DFT results

When tetragonal GeAs is calculated with PBEsol with the coupling to phonons, the Sommerfeld coefficient is 1.85 mJ/(mol K²).
We ran PBEsol with the coupling to phonons on cubic Rh₂AgSn [Fm3̄m] and found that its Sommerfeld coefficient is 4.87 mJ/(mol K²).
When La6YTh [Fm-3m] is calculated with PBEsol with the coupling to phonons, the Sommerfeld coefficient is 100.75 mJ/(mol K²).
When cubic LiOsAl₂ [Fm3̄m] is calculated with PBEsol with the coupling to phonons, the Sommerfeld coefficient is 4.77 mJ/(mol K²).
When fcc NbH₂ is calculated with PBEsol with the coupling to phonons, the Sommerfeld coefficient is 3.00 mJ/(mol K²).
We ran PBEsol with the coupling to phonons on tetragonal LiScSiAs [P4/nmm] and found that its Sommerfeld coefficient is 7.76 mJ/(mol K²).
When tetragonal Sc₂Mg₃Ru [P4/mmm] is calculated with PBEsol with the coupling to phonons, the Sommerfeld coefficient is 7.53 mJ/(mol K²).
We ran PBEsol with the coupling to phonons on rhombohedral Tl₃Sb [R3̄c] and found that its Sommerfeld coefficient is 8.81 mJ/(mol K²).